Computed values

Formula & Space group & System & Theory & Result \\
\hline
cubic calcium lead bismuth oxide (Ca$_6$PbBiO$_2$) & Fm$\bar{3}$m & - & r2SCAN & enthalpy of formation -1.7 eV/atom \\
tetragonal bismuth cobalt iron oxide (Bi$_2$CoFeO$_6$) & P4mm & - & PBEsol & mass per unit volume 8.21 g/cm³ \\
monoclinic NbSiBr$_7$Cl & C2/m & - & HSE06 & calculated bandgap 2.0 eV \\
orthorhombic strontium neodymium titanium oxide (SrNdTi$_2$O$_6$) & Pmn2$_1$ & - & PBE & volume 12 Å^3/atom \\
monoclinic MgBr$_2$O$_6$ & P2$_1$/c & - & HSE06 & calculated bandgap 6.0 eV \\
K4Cr3F12 & P4/mmm & - & PBE & enthalpy of formation -2.7 eV/atom \\
NbBe5 & P6/mmm & no spin & r2SCAN & volume 10 Å^3/atom \\
rhombohedral CuBa$_2$O$_2$Cl & R$\bar{3}$m & - & r2SCANh & calculated bandgap 3.5 eV \\
tetragonal Mn-Rh-Pt compound Mn$_3$RhPt$_4$ & I4/mmm & - & r2SCAN & enthalpy of formation -0.6 eV/atom \\
orthorhombic V$_2$ClF$_5$ & Imm2 & - & a test of r2SCAN's magnetic order (no splitting calculated) & mean altermagnetic spin-splitting energy calculated with the HSE06 hybrid functional 0.000 eV \\
hexagonal niobium manganese carbide (NbMnC$_2$) & P$\bar{6}$m2 & - & PBE & mass per unit volume 7.29 g/cm³; decomposition energy ΔE$_d$ (compound minus competing phases) 394 meV/atom; crystal binding energy relative to isolated atoms 6.57 eV/atom; DOS at E$_F$ 0.47 per eV per atom \\
monoclinic Zr$_2$Te$_3$Cl$_4$ & Cm & - & r2SCAN+rVV10 & volume 30 Å^3/atom \\
tetragonal Fe-Rh compound FeRh$_8$ & I4/mmm & - & r2SCAN & maximum on-site magnetic moment 3.26 Bohr magnetons; saturation magnetic polarisation J$_s$ 0.18 T; magnitude of the spin polarisation of the Fermi-level density of states 18 %; energy of the lowest non-ferromagnetic order relative to the ferromagnetic state 58 meV per magnetic atom \\
Mg2Cu2SbP & Pmc21 & - & r2SCAN & net magnetic moment μ 0.0 μ_B/atom \\
SrGa2Se4 & Cccm & - & HSE06 & calculated bandgap 2.8 eV \\
tetragonal tungsten oxide (WO$_3$) & I4/mcm & - & PBEsol & net magnetic moment μ 0.0 μ_B/atom \\